Ca$_{2}$Ni$_{3}$CuGa$_{4}$ (P$\bar{4}$m2), neutral nickel vacancy (5-fold site), 30-atom cell / DFT (r2SCAN) / average outward relaxation of the first-neighbor shell around the defect -0.009 Å / maximum host-atom displacement 0.222 Å
CaRh$_{3}$GaGe (P$\bar{6}$m2), neutral antisite gallium on the germanium sublattice, 36-atom cell / DFT (r2SCAN) / average outward relaxation of the first-neighbor shell around the defect 0.035 Å / maximum host-atom displacement 0.078 Å
MgZn$_{5}$S$_{3}$Te$_{3}$ (P3m1), neutral zinc vacancy (site 4 of 5), 36-atom cell / DFT (r2SCAN) / average outward relaxation of the first-neighbor shell around the defect -0.181 Å / maximum host-atom displacement 0.228 Å
GeSi$_{13}$ (Imm2), neutral silicon vacancy (site 5 of 7), 70-atom cell / DFT (r2SCAN) / average outward relaxation of the first-neighbor shell around the defect -0.273 Å / maximum host-atom displacement 0.412 Å
Hf$_{4}$ZrS$_{6}$Se$_{4}$ (P3m1), neutral antisite zirconium on the hafnium sublattice (site 2 of 4), 45-atom cell / r²SCAN+D3(BJ) / average outward relaxation of the first-neighbor shell around the defect 0.019 Å / maximum host-atom displacement 0.021 Å
Tl$_{2}$PbHfS$_{4}$ (C2/c), neutral antisite lead on the thallium sublattice, 32-atom cell / DFT (r2SCAN) / average outward relaxation of the first-neighbor shell around the defect -0.040 Å / maximum host-atom displacement 0.142 Å
Sc$_{6}$PdSi$_{2}$ (P31m), neutral silicon vacancy, 27-atom cell / DFT (r2SCAN) / average outward relaxation of the first-neighbor shell around the defect 0.042 Å / maximum host-atom displacement 0.384 Å
PdIn$_{6}$ (P4/mmm), neutral indium vacancy (site 1 of 3), 28-atom cell / DFT (r2SCAN) / average outward relaxation of the first-neighbor shell around the defect -0.073 Å / maximum host-atom displacement 0.124 Å